{"formula": "AgIn", "sg": "Pm-3m", "xc": "PBEsol", "DOS within ~0.2 eV of EF [states/eV per atom]": 0.395, "average Fermi velocity [10⁵ m/s]": 12.09}
{"formula": "Ag2MnN2", "sg": "P-3m1", "xc": "PBEsol", "DOS within ~0.2 eV of EF [states/eV per atom]": 0.394, "electron spin polarization in an energy window around EF [%]": 35.50, "largest local spin magnetic moment μ_spin [μB]": 2.204}